Simulation summary

Formula, Case, Functional, Remark, Result
carbon vacancy close to the interface between a SiO2 overlayer and 4H-SiC(1-100), "2.1 Å into the 4H-SiC from interface 2, at a site bonded to 4 Si", HISS, one site in one model; the same calculation in HSE06 missed its lab check, effective correlation energy U (charge -1) 0.29 eV
interstitial H near the interface of nitrided SiO2 on Si(110), "9.4 Å into the Si from interface 1, bonded to 2 Si at charge +1, bonded to 1 Si at charge -1", DFT-r2SCAN, one site in one model; its depth differs with its charge; the same calculation in HSE06 missed its lab check, effective correlation energy U (charge 0) -0.06 eV
"H_i near the SiO2/Si0.5Ge0.5(001) interface, Si0.5Ge0.5 coherently strained to Si", "0.9 Å into the amorphous SiO2 from interface 2, bonded to 1 O at charge +1, bonded to 1 Si at charge -1", HISS, one site in one model; its rebonding leaves an atom further out short of a bond; the same calculation in HSE06 missed its lab check, effective correlation energy U (charge 0) 0.20 eV
near-interfacial nitrogen vacancy in the Al2O3/Al0.25Ga0.75N(0001) system, "0.9 Å into the Al0.25Ga0.75N from interface 2, the N face, (000-1), of Al0.25Ga0.75N against Al2O3, at a site bonded to 1 Al + 3 Ga", DFT-HSE06, one site in one model; the defect moves or rebonds away from this site; includes a wider rearrangement of the stack; not converged with the cell's size; this method missed its lab check, effective correlation energy U (charge +2) -0.50 eV
Ge vacancy near the SiO2/Si0.75Ge0.25(110) interface (Si0.75Ge0.25 strained to Si), "2.9 Å into the Si0.75Ge0.25 from interface 1, at a site bonded to 1 Ge + 3 Si", DFT-r2SCAN, one site in one model; a nearby site is lower; a lower state of another sort isn't counted; not converged with the cell's size; the same calculation in HSE06 missed its lab check, effective correlation energy U (charge 0) 0.56 eV
an Al vacancy near the interface of SiO2 on the polar faces of Al0.25Ga0.75N, "0.6 Å into the Al0.25Ga0.75N from interface 1, the metal face, (0001), of Al0.25Ga0.75N against SiO2, at a site bonded to 3 N + 1 O", HISS, one site in one model; the same calculation in HSE06 missed its lab check, effective correlation energy U (charge -2) 0.83 eV
V_O near the a-HfO2/a-Al2O3 interface, "3.0 Å into the amorphous HfO2 from interface 1, at a site bonded to 3 Hf", TASK, one site in one model; not converged with the cell's size; a lower structure may be missing; the same calculation in HSE06 missed its lab check, effective correlation energy U (charge +1) -0.25 eV
N on O's site in amorphous InGaZnO4, "at an O site originally bonded to Ga at 1.88 Å, Ga at 1.96 Å, Zn at 2.08 Å, In at 2.28 Å", HISS, "a learned potential made the glass; not checked against measurements, and a related check on crystals missed; a single hole may be bound too weakly; one site in one model; includes a lasting rearrangement of the glass", effective correlation energy U -0.68 eV
an O vacancy near the interface of Si2N2O on Si(001), "1.8 Å into the amorphous Si2N2O from interface 2, at a site bonded to 2 Si", HISS, one site in one model; the defect moves or rebonds away from this site; its rebonding leaves an atom further out short of a bond; the same calculation in HSE06 missed its lab check, effective correlation energy U (charge +1) 1.57 eV
O vacancy in the interfacial region between an amorphous Al2O3 film and the SnO(001) substrate, "0.8 Å into the amorphous Al2O3 from interface 2, at a site bonded to 2 Al", HSE06+D3(BJ), one site in one model; includes a wider rearrangement of the stack; not converged with the cell's size; a lower structure may be missing; this method missed its lab check, effective correlation energy U (charge +1) -0.71 eV
"V_As near the In0.5Ga0.5P/GaAs(001) interface, with the In0.5Ga0.5P pseudomorphic", "7.7 Å into the GaAs from interface 1, at a site bonded to 4 Ga", DFT-r2SCAN, one site in one model; the defect moves or rebonds away from this site; not converged with the cell's size; the same calculation in HSE06 missed its lab check, effective correlation energy U (charge -1) 0.33 eV; effective correlation energy U (charge -2) -0.24 eV
H_i in the interfacial region of HfSiO4 on Si(001), "0.1 Å into the amorphous HfSiO4 from interface 2, the lower (001) face of Si against HfSiO4, bonded to 2 Si at charge +1, bonded to 1 Si at charge -1", DFT-HSE06, one site in one model; this method missed its lab check, effective correlation energy U (charge 0) -0.09 eV